Within r2SCAN on r2SCAN+rVV10 geometries, a C atom (in C13H17O4Zr; bonded to H, 2 C and Zr; C-C 1.41 to 1.42 Å, C-Zr 2.52 Å; one of 4 alike) of the adsorbed product of the step O-Zr(MeCp)2(OMe)* + O3 → O-Zr(MeCp)(OMe)(MeCpO3)* (earlier: Zr(MeCp)2Me(OMe) binds at O-H and loses Me as CH4) on α-cristobalite SiO2(101) with 4.9 single silanols per nm² (coverage 0.61 per nm²) (remark: the product may have lower forms) is found to have a Bader charge of C (ground state) of -0.23 e, a Bader charge of C (with the core hole, counting its charge) of -1.26 e, an adsorbate's gain of Bader electrons with the core hole (which overstates the charge transfer) of 0.11 and a range of the initial-state C 1s shifts over the like atoms (highest less lowest) of 0.29 eV. The complex formed by Sc substituting for Si and B substituting for C (Sc_Si–B_C) in 4H-silicon carbide (4H host, complex of charge 0 spanning the C site (4 Si atoms 1.88–1.90 Å away) and the Si site (4 C atoms 1.88–1.89 Å away)) was studied in r²SCAN, where its Bader charge of C (one atom 3.5 Å from the defect's centre, the higher in value of 2 sorts there) equals -2.62 e, its Bader charge of C (one atom 3.6 Å from the defect's centre) equals -2.65 e, its Bader charge of Si (one atom 4.1 Å from the defect's centre) equals 2.75 e and its Bader charge of Si (one atom 4.7 Å from the defect's centre) equals 2.72 e. A C atom (bonded to 3 H and C) of intact adsorbed Si(nPr)(OMe)3 on pristine Mo(110) (surface coverage 0.65 nm⁻²) was studied in r2SCAN on r2SCAN+rVV10 geometries (remark: at best metastable, as a reacted form is lower), where its Bader charge of C (ground state) equals -0.03 e. A C atom (bonded to 3 H and C; C-C 1.50 Å) of intact adsorbed acetylacetone (enol) on aminated m-HfO2(001) (3.8 μ-NH2 nm⁻², 3.8 μ-OH nm⁻²) (surface coverage 0.95 nm⁻²) was studied in r2SCAN on r2SCAN+rVV10 geometries (remark: the surface is metastable, as it has a lower form; at best metastable, as a reacted form is lower), where its Bader charge of C (ground state) equals 0.02 e, its Bader charge of C (with the core hole, counting its charge) equals -1.13 e and its adsorbate's gain of Bader electrons with the core hole (which overstates the charge transfer) equals 0.10. Within r2SCAN on r2SCAN+rVV10 geometries, a C atom (in C6H18HfN3; bonded to 3 H and N; one of 6 alike) of the adsorbed product of the step Ge-H* + Hf(NMe2)4 → Ge-Hf(NMe2)3* + HNMe2 on Ge(111), with one H on each top Ge atom (coverage 0.80 per nm²) (remark: the product may have lower forms) is found to have a Bader charge of C (ground state) of 0.36 e, a Bader charge of C (with the core hole, counting its charge) of -0.73 e, an adsorbate's gain of Bader electrons with the core hole (which overstates the charge transfer) of 0.16 and a range of the initial-state C 1s shifts over the like atoms (highest less lowest) of 0.15 eV. A C atom (in a molecule with no bond to the surface; bonded to 3 H and C; one of 3 alike) of intact adsorbed AlEt3 on H_fcc/Ru(0001) at θ_H = 1 (surface coverage 0.99 nm⁻²) was studied in r2SCAN on r2SCAN+rVV10 geometries, where its Bader charge of C (ground state) equals -0.01 e, its Bader charge of C (with the core hole, counting its charge) equals -1.08 e and its adsorbate's gain of Bader electrons with the core hole (which overstates the charge transfer) equals 0.22. Within r2SCAN on r2SCAN+rVV10 geometries, a C atom (bonded to O and 2 C) of intact adsorbed acetone on bare anatase TiO2(101) (coverage 0.86 per nm²) is found to have a Bader charge of C (ground state) of 0.96 e. A C atom (in C4H12N2Si; bonded to 3 H and N; one of 4 alike) of reacted SiH2(NMe2)2 (split into C4H12N2Si (on Ir and O), H (on O) and H (on Ir)) on p(2×2)-O/Ir(111) (0.25 ML, fcc hollow) (surface coverage 0.98 nm⁻²) was studied in r2SCAN on r2SCAN+rVV10 geometries (remark: other products may be lower), where its Bader charge of C (ground state) equals 0.38 e and its range of the initial-state C 1s shifts over the like atoms (highest less lowest) equals 0.41 eV. A C atom (in C2H5S; bonded to 2 H, C and S) of reacted EtSH (split into C2H5S (on La) and H (on O)) on bare hexagonal La2O3(0001) surface (surface coverage 0.83 nm⁻²) was studied in r2SCAN on r2SCAN+rVV10 geometries (remark: other products may be lower), where its Bader charge of C (ground state) equals -0.02 e. A C atom (bonded to 2 H, N and C; one of 2 alike) of intact adsorbed SiH3(NEt2) on clean NiSi(010) surface (indexed in Pnma with b as the shortest axis) (surface coverage 0.89 nm⁻²) was studied in r2SCAN on r2SCAN+rVV10 geometries (remark: the thin slab distorts; the surface is metastable, as it has a lower form), where its Bader charge of C (ground state) equals 0.28 e, its Bader charge of C (with the core hole, counting its charge) equals -0.80 e, its adsorbate's gain of Bader electrons with the core hole (which overstates the charge transfer) equals 0.48 and its range of the initial-state C 1s shifts over the like atoms (highest less lowest) equals 0.14 eV.